Calculated properties

compound, space group, case, theory, total magnetic moment per atom [μ_B/atom]
Mg2MnSe3, Imm2, spins parallel, LDA, 0.83